compound, method, remark, result
P6/mmm ScB2(10-11) on Fm-3m TiN(100), r²SCAN+rVV10, -, W_sep 2.20 J/m^2; shortest interfacial contact distance 1.54 Å; Φ(ScB2) − Φ(TiN) 0.971 eV
film of SrAg5 (10-10) on InP (100), r²SCAN+rVV10, this method failed a lab check: work of separation, W_sep 1.53 J/m^2
film of HfN (100) on Bi4Ge3O12 (100), r²SCAN+rVV10, this method failed a lab check: work of separation, W_sep 2.32 J/m^2
"P63mc GaN(0001)A on Fm-3m Ar(111), fit 2", r²SCAN+rVV10, -, W_sep 0.211 J/m^2; shortest interfacial contact distance 3.03 Å; dipole potential step across the interface 0.674 eV
film of TeO3 (01-12) on KI (100), r²SCAN+rVV10, -, W_sep 0.785 J/m^2; shortest interfacial contact distance 2.45 Å; dipole potential step across the interface 3.95 eV
film of Pt (100) on FeSi (100), r²SCAN+rVV10, this method failed a lab check: work of separation, W_sep 4.78 J/m^2
film of NdGa2 (10-11) on Fe3Al (110), r²SCAN+rVV10, -, W_sep 2.67 J/m^2; shortest interfacial contact distance 2.34 Å; Φ(NdGa2) − Φ(Fe3Al) -0.894 eV
"R-3m NaTmS2(10-14) on I-42d CuGaSe2(110), fit 2", r²SCAN+rVV10, -, W_sep 0.612 J/m^2; shortest interfacial contact distance 2.31 Å; dipole potential step across the interface -1.52 eV
film of WN (10-12) on CaZrO3 (010), r²SCAN+rVV10, this method failed a lab check: work of separation, W_sep 2.27 J/m^2
film of PbS (111) on Sr3GaN3 (0001), r²SCAN+rVV10, -, W_sep 0.857 J/m^2; shortest interfacial contact distance 2.23 Å; dipole potential step across the interface 0.312 eV
P63/mmc Er(0001) on P42/nmc HfO2(101), r²SCAN+rVV10, this method failed a lab check: work of separation, W_sep 2.40 J/m^2
film of PaAs (100) on BaO2 (001), r²SCAN+rVV10, this method failed a lab check: work of separation, W_sep 4.49 J/m^2
film of MoSi2 (101) on LaAsTe (001), r²SCAN+rVV10, this method failed a lab check: work of separation, W_sep 1.29 J/m^2
"I4/mmm XeF2(101) on P42/mnm MgF2(100), fit 2", r²SCAN+rVV10, -, W_sep 0.367 J/m^2; shortest interfacial contact distance 2.07 Å; dipole potential step across the interface -1.25 eV
film of HfS2 (0001) on Ba2ZnN2 (101), r²SCAN+rVV10, -, W_sep 0.720 J/m^2; shortest interfacial contact distance 3.20 Å; dipole potential step across the interface 3.83 eV
film of Al (111) on FeSn2 (100), r²SCAN+rVV10, -, W_sep 2.61 J/m^2; shortest interfacial contact distance 2.42 Å; Φ(Al) − Φ(FeSn2) 0.173 eV